monolayer α-In$_2$Se$_3$ (tetrahedral In down) supported on Mo(100) by r²SCAN+rVV10 (remark: the sheet didn't stay whole) => rigid work of separation 5.188 J/m^2, interfacial spacing 1.702 Å, work function Φ of the contact 3.927 eV, vacuum level change (sheet-covered minus bare surface) 1.442 eV
a-Hf$_{0.6}$Sc$_{0.4}$O$_{1.54}$N$_{0.17}$ on GaN by r²SCAN with hybrid band edges (remark: a learned potential made the glass; this method failed a lab check: barrier for electrons) => conduction band lineup (Hf$_{0.6}$Sc$_{0.4}$O$_{1.54}$N$_{0.17}$ measured from GaN) 1.497 eV
Pt$_3$Sn(111) in contact with Y$_2$Si$_2$O$_7$(110) (thortveitite type) by r²SCAN+rVV10 (remark: this method failed a lab check: a work of adhesion's change between two substrates) => W$_{sep}$ 0.95 J/m^2, effective work of adhesion min(W$_{sep}$, 2γ_metal) 0.95 J/m^2, wetting angle θ 116 °
a-Ge$_{0.9}$Dy$_{0.1}$O$_{1.95}$ on 4H-SiC by r2SCAN (remark: a learned potential made the glass) => gate insulator density ρ$_{ins}$ 4.085 g cm⁻³, gate dielectric optical permittivity ε$_{opt}$ 2.720